DFT results

According to PBEsol, MgHgCu₈P₄ (C2/m, no. 12) (remark: doubtful: the cell and its end members may not have kept one structure) has a formation energy referenced to the R3̄m phases of MgCu₄P₂ and HgCu₄P₂ of 25.59 meV atom⁻¹.